{"formula": "Sn2HfS4Se2", "sg": "Cm, No. 8", "xc": "PET-OMAD-S+D3(BJ) (machine-learned potential)", "formation energy [eV per atom]": -0.8}
{"formula": "AlPt", "sg": "P4/mmm, No. 123", "xc": "revPBE", "remark": "doubtful: it includes the strain energy of another functional's geometry", "formation energy [eV per atom]": -0.9, "measured": "AlPt (P213): formation enthalpy = -47.95 kcal/mol (298 K)"}
{"formula": "TaMoS4", "sg": "Pm", "xc": "DFT (LDA)", "remark": "doubtful: it includes the strain energy of another functional's geometry", "formation energy [eV per atom]": -1.2}
{"formula": "PbTaScGe3", "sg": "C2, No. 5", "xc": "DFT-PBE", "formation energy [eV per atom]": -0.1}
{"formula": "WS2", "sg": "P6_3/mmc, No. 194", "xc": "rev-vdW-DF2", "remark": "doubtful: it includes the strain energy of another functional's geometry", "formation energy [eV per atom]": -1.0, "measured": "formation enthalpy = -259.4 kJ/mol (C7, 298.15 K)"}
{"formula": "GeSb2S2Te2", "sg": "R3m, No. 160", "case": "two-dimensional structure, 1 layer", "xc": "DFT (LDA)", "formation energy [eV per atom]": -0.1}
{"formula": "Bi5SbTe9", "sg": "Cm, No. 8", "case": "two-dimensional structure, 1 layer", "xc": "SevenNet-l3i5+D3(BJ) (machine-learned potential)", "formation energy [eV per atom]": -0.1}
{"formula": "AlGa2NP2", "sg": "P3m1, No. 156", "xc": "PBE+D3(BJ)", "remark": "doubtful: it includes the strain energy of another functional's geometry", "formation energy [eV per atom]": -0.3}
{"formula": "Zr3HfC4", "sg": "Cmmm, No. 65", "xc": "DFT (r2SCAN)", "remark": "doubtful: it includes the strain energy of another functional's geometry", "formation energy [eV per atom]": -1.1}
{"formula": "Cd3Te2Se", "sg": "Cm", "xc": "PBE+D3", "remark": "doubtful: it includes the strain energy of another functional's geometry", "formation energy [eV per atom]": -0.5}
{"formula": "Al9Ta2Ti", "sg": "C2/m, No. 12", "xc": "DFT-PBE", "remark": "doubtful: it includes the strain energy of another functional's geometry", "formation energy [eV per atom]": -0.3}
{"formula": "rock-salt ScSe", "sg": "Fm-3m", "xc": "DFT-PBEsol", "formation energy [eV per atom]": -1.7}
{"formula": "In3Sc5N8", "sg": "Cmm2, No. 35", "xc": "DFT (r2SCAN)", "remark": "doubtful: it includes the strain energy of another functional's geometry", "formation energy [eV per atom]": -1.3}
{"formula": "NbTaO2S2", "sg": "Cm, No. 8", "xc": "SevenNet-0 (machine-learned potential)", "remark": "doubtful: it includes the strain energy of another functional's geometry", "formation energy [eV per atom]": -1.6}
{"formula": "La6In8GaGe", "sg": "I4/m", "xc": "PET-OMAD-S (machine-learned potential)", "formation energy [eV per atom]": -0.6}
{"formula": "MgKSb", "sg": "P6_3mc, No. 186", "xc": "MACE-MPA-0 (machine-learned potential)", "formation energy [eV per atom]": -0.4}
{"formula": "InAg", "sg": "Pm, No. 6", "xc": "PET-MAD-S 1.6 (machine-learned potential)", "formation energy [eV per atom]": 0.0}
{"formula": "SnGe4Se2Te3", "sg": "Cm, No. 8", "xc": "DFT-PBE", "remark": "doubtful: it includes the strain energy of another functional's geometry", "formation energy [eV per atom]": -0.2}
{"formula": "MoNbSe4", "sg": "Cm, No. 8", "case": "two-dimensional structure, 1 layer", "xc": "rev-vdW-DF2", "formation energy [eV per atom]": -0.7}
{"formula": "PbO", "sg": "P4/nmm, No. 129", "xc": "DFT (r2SCAN)", "remark": "doubtful: it includes the strain energy of another functional's geometry", "formation energy [eV per atom]": -1.3, "measured": "formation enthalpy = -219 kJ/mol (litharge (red), 298.15 K)"}
{"formula": "AlWAs", "sg": "I4mm, No. 107", "xc": "PET-OMat-S (machine-learned potential)", "formation energy [eV per atom]": -0.1}
{"formula": "Zn3Mg3SSe5", "sg": "Cm, No. 8", "xc": "DFT-PBE", "formation energy [eV per atom]": -1.0}
{"formula": "WNbS4", "sg": "Pmma, No. 51", "xc": "PBE+D3(BJ)", "formation energy [eV per atom]": -1.1}
{"formula": "AlScGa2Se6", "sg": "R3, No. 146", "xc": "DFT-PBEsol", "remark": "doubtful: it includes the strain energy of another functional's geometry", "formation energy [eV per atom]": -0.9}
{"formula": "Ga2Sc3N5", "sg": "Immm, No. 71", "xc": "PET-OMat-S (machine-learned potential)", "formation energy [eV per atom]": -1.2}
{"formula": "Al2GaInZn2O8", "sg": "C2/m, No. 12", "xc": "DFT (LDA)", "formation energy [eV per atom]": -2.4}
{"formula": "CdZnGeS4", "sg": "Imma", "xc": "PET-MAD-S 1.6+D3(BJ) (machine-learned potential)", "formation energy [eV per atom]": -0.6}
{"formula": "GdLuO3", "sg": "Pnma", "xc": "DFT-PBE", "remark": "doubtful", "formation energy [eV per atom]": -3.4}
{"formula": "NbScC2", "sg": "R-3m, No. 166", "xc": "DFT-PBE", "remark": "doubtful: it includes the strain energy of another functional's geometry", "formation energy [eV per atom]": -0.7}
{"formula": "B19 PdTi", "sg": "Pmma, No. 51", "xc": "optB86b-vdW", "remark": "doubtful: it includes the strain energy of another functional's geometry", "formation energy [eV per atom]": -0.5}
{"formula": "Al2Ga3PAs4", "sg": "Cm, No. 8", "xc": "PBE+D3", "remark": "doubtful: it includes the strain energy of another functional's geometry", "formation energy [eV per atom]": -0.4}
{"formula": "beta-TeO2", "case": "two-dimensional structure, 1 layer", "xc": "PBE+D3(BJ)", "formation energy [eV per atom]": -1.0}